Simulation summary

Within PBEsol, CuCoY₂C [P4/mmm] (in the Y₂CoPdC lattice) is found to have a density of states within about 0.2 eV of the Fermi level of 0.395 states/eV per atom, a largest spin moment on one atom of 0.000 μB, a Drude plasma energy (mean over directions) of 4.021 eV, a Drude plasma energy (in the basal plane) of 3.542 eV, a Drude plasma energy (along c) of 4.838 eV and a resistivity times mean free path, ρλ (mean over directions) of 15.44 10⁻¹⁶ Ω m².